First-principles data

HISS predicts that an As vacancy near the interface of Al2O3 on As-terminated In0.5Ga0.5As(001) (at a depth of 1.1 Å in In0.5Ga0.5As, measured from interface 1 between its upper As-terminated (001) face and Al2O3) (remark: one site in one model; shallow levels aren't counted) has a stable charge state at the VBM of In0.5Ga0.5As of 3 e and a stable charge state for the Fermi level at the In0.5Ga0.5As conduction band minimum of 1 e.